crystal	system	functional	remark	result
bare TiC(100)	ordered monolayer of the phosphonic acid C12H27O3P (R-PO(OH)2 → RPO3H* + ½ H2, R = dodecyl), 3.06 molecules per nm², 2 per cell	rev-vdW-DF2	this kind of calculation missed its lab check; such changes were mostly too negative	Φ_coated − Φ_uncoated -0.24 eV
bare (10-10)-oriented GaN surface	ordered monolayer of the phosphonic acid C12H27O3P (R-PO(OH)2 → RPO3H* + H*, R = dodecyl, H* on a surface anion), 4.06 × 10¹⁴ molecules/cm², 2 per cell	r2SCAN+rVV10 on rev-vdW-DF2 geometries	this kind of calculation missed its lab check; such changes were mostly too negative; protons moved, so the layer isn't quite the equation's product	work function change upon coating (vacuum level shift, no band bending) 0.63 eV
bare Ru(0001) substrate	ordered monolayer of the thiol C18H38S (R-SH → RS* + ½ H2, R = octadecyl), 4.54 × 10¹⁴ molecules/cm², 2 per cell	optB88-vdW on rev-vdW-DF2 geometries	this kind of calculation missed its lab check; such changes were mostly too negative; noisy by about 0.05 eV	Φ_coated − Φ_uncoated -1.89 eV
bare TiN(100)	ordered monolayer of the phosphonic acid C11H26NO3P (R-PO(OH)2 → RPO3H* + ½ H2, R = 11-aminoundecyl), 3.74 molecules per nm², 1 per cell	rev-vdW-DF2	this kind of calculation missed its lab check; such changes were mostly too negative	Φ_coated − Φ_uncoated -0.19 eV